Computed values

Formula & Space group & Method & Result \\
\hline
rhombohedral CoNi$_{3}$Si$_{4}$ & R3 & DFT-PBE & lattice constant a 6.360 Å; lattice parameter c 7.726 Å; density ρ 6.393 g cm⁻³; avg. NN distance r$_{NN}$ 2.352 Å; min. Ni–1NN distance 2.363 Å; longest center-to-vertex distance in the Ni coordination polyhedron 2.778 Å \\
orthorhombic BiSb$_{3}$Se$_{2}$Te$_{4}$ & Imm2 & DFT (r2SCAN) & lattice constant a 4.243 Å; cell length b 6.393 Å; lattice parameter c 22.61 Å; density ρ 6.728 g cm⁻³; avg. NN distance r$_{NN}$ 3.003 Å; min. Se–1NN distance 2.981 Å \\